Simulation summary

Crystal	Case	Theory	Remark	Result
the gas-phase dissociative electron attachment e⁻ + SiMe2(OH) → SiMe2⁻ + OH	-	CCSD(T)//ωB97X-D3(BJ)	not checked against measurements	thermochemical threshold E_th(0 K) 3.84 eV
zinc-blende ZnS(110), with one H2S for each top Zn, a third of them split into SH and H	reaction S-H* + HfCl4 → S-HfCl3* + HCl (first ligand exchange), 1.22 nm² cell	r2SCAN+rVV10	-	ZPE contribution to the surface reaction barrier E_a, referenced to the adsorbed reactant -0.04 eV; ZPE correction to the transition state energy, referenced to the separated reactants -0.02 eV; zero-point vibrational contribution to ΔE_ads in the pre-reaction state 0.03 eV; change in the reaction energy on including ZPE, for separated reactants going to separated products -0.05 eV
CHCHCH adsorbate on Ni(111)	-	RPBE//rev-vdW-DF2	the same calculation in rev-vdW-DF2 missed its lab check	formation energy relative to CH₄(g) and H₂(g) 4.22 eV
the 180° domain wall on (100) in polar orthorhombic (Pca21) Hf0.5Zr0.5O2	with the tetragonal pattern reversed and the polar layers in register, cations ordered in planes that alternate along c, at +2% biaxial strain across the polar axis	LDA on r2SCAN+rVV10 geometries	not checked against measurements	DW energy 298.5 mJ/m²; domain-wall propagation barrier for one step of the whole wall, O crossing the cation plane 29.3 mJ/m²
amorphous SiO₂ with 4.1 OH/nm²	reaction O-H* + Ru(EtCp)2 → O-Ru(EtCp)* + EtCpH (Ru(EtCp)2 = bis(ethylcyclopentadienyl)ruthenium) at a full inhibitor layer of benzotriazole (bound by benzotriazole + OH* → C6H4N3* + H2O; 2.1 per nm²), less one molecule per cell,, 1.45 nm² cell	r2SCAN+rVV10	one patch of a glass that a learned potential made; the reference layer relaxed to a lower form; the slab has a lower form	partial charge of the reacting Ru atom at the transition state from Bader analysis 0.72 e; partial charge of the reacting C atom at the transition state from Bader analysis -0.29 e
gaseous SiOF(OH)	name: fluoro(hydroxo)oxosilicon	PBE0-D3(BJ)//ωB97X-D3(BJ)	not checked against measurements	vertical ionisation energy (VIE) 11.47 eV; adiabatic ionization energy 10.84 eV; EA_v 0.32 eV; adiabatic electron affinity E_ea 1.14 eV; E(neutral) − E(anion) at the anion's equilibrium geometry 2.43 eV
gaseous tetrakis(dimethylamido)molybdenum (Mo(NMe2)4)	C atom (bonded to 3 H and N; one of 8 alike), isolated molecule	RPBE ΔSCF on r2SCAN+rVV10 geometries	its lab check passed, but lacked some of these elements	C 1s photoelectron peak position on a vacuum-referenced binding-energy scale calibrated with one experimental line 290.49 eV; E_B(C 1s) − E_B(C 1s of C bonded to 4 H in gas-phase CH₄) -0.35 eV
bare W(110) slab	reaction MeSH → SMe* + H* (by S-H scission; MeSH = methanethiol), 1.13 nm² cell, gas at 10 Pa	transition-state theory on rev-vdW-DF2//r2SCAN+rVV10	this method missed its lab check on sticking probabilities; an upper limit; no saddle was found	log10 of net reaction events per site per second at 150 °C, disregarding competing reactions 4.6; log10 of net reaction events per site per second at 250 °C, disregarding competing reactions 4.5; log10 of net reaction events per site per second at 350 °C, disregarding competing reactions 4.5; log10 of net reaction events per site per second at 450 °C, disregarding competing reactions 4.5
amorphous ZrO2 between TiN(001) electrodes with 5.2 more O per nm²	N atom (bonded to 6 Ti at 2.10 to 2.12 Å; 4.3 Å into the electrode from the electrode's outer plane) in a stack	LAK ΔSCF on r2SCAN geometries	atoms' shifts narrowly missed their lab check; one small model of the interface	Fermi-level-referenced N 1s binding energy (calibrated with one measured line) 397.22 eV; N 1s chemical shift from the mean binding energy in the electrode interior -0.01 eV
one Cl dopant at a first-layer Mo lattice site of the Mo(110) slab	Cl relaxes off the site	rev-vdW-DF2	-	Cl height above the topmost atoms of the clean surface 1.49 Å; distance of Cl from the ideal lattice position 1.96 Å; Cl–Mo nearest-neighbour distance 2.45 Å; Bader effective charge of Cl -0.62 e; largest atomic displacement in the host lattice 0.11 Å
H₂O/fluorinated α-Al₂O₃(0001) (15.3 bridging F nm⁻²)	coverage 0.73 per nm², intact	r2SCAN+rVV10	-	surface deformation energy 0.02 eV; deformation energy of the adsorbate 0.00 eV; interaction energy of the deformed adsorbate and surface -0.18 eV; non-local van der Waals contribution to the adsorption energy -0.07 eV; ΔZPE_ads 0.04 eV; highest harmonic wavenumber of the adsorbate 3899 cm⁻¹
Ir(111) (clean surface)	Si atom (in C2H6NSi; bonded to N, and to 3 Ir of the surface) of reacted SiH3(NMe2) (split into C2H6NSi (on Ir) and 3 × H (on Ir)), coverage 0.98 per nm²	r2SCAN on r2SCAN+rVV10 geometries	other products may be lower	ground-state QTAIM charge of Si 2.19 e; atoms-in-molecules (AIM) charge on Si with the core vacancy present and its charge counted 1.08 e; Bader electrons gained by the adsorbate upon core-hole creation (overestimates the charge transfer) 1.95
isolated neutral F–Zr diatomic system	lowest electronic state found	scalar-relativistic r2SCAN	-	highest occupied molecular orbital (HOMO) energy at r = 0.45 Å -4.70 eV; highest occupied molecular orbital (HOMO) energy at r = 0.5 Å -4.43 eV; highest occupied molecular orbital (HOMO) energy at r = 0.6 Å -3.24 eV; highest occupied molecular orbital (HOMO) energy at r = 0.7 Å -2.86 eV; highest occupied molecular orbital (HOMO) energy at r = 0.8 Å -2.97 eV; highest occupied molecular orbital (HOMO) energy at r = 0.9 Å -3.07 eV
elementary step CH₃CH₂C* → CH₃CHC* + H* on β-Mo₂N(001) (Mo/N termination)	-	optB88-vdW//rev-vdW-DF2	the same calculation in rev-vdW-DF2 missed its lab check	barrier height from the adsorbed reactant to the transition state 0.36 eV
gaseous Ru(PF3)4	name: tetrakis(trifluorophosphine)ruthenium	ωB97M-V without VV10//ωB97X-D3(BJ)	not checked against measurements	static isotropic electronic polarizability α_iso 19.7 Å3
surface-bound Mo(PF₃)₆ on silicon-terminated tetragonal MoSi₂(112)	-	detailed balance with unit sticking on optB88-vdW//rev-vdW-DF2	the same calculation in rev-vdW-DF2 missed its lab check on binding energies	base-10 logarithm of the desorption rate constant in s⁻¹ at 200 °C 11.2; base-10 logarithm of the desorption rate constant in s⁻¹ at 300 °C 12.3; base-10 logarithm of the desorption rate constant in s⁻¹ at 400 °C 13.1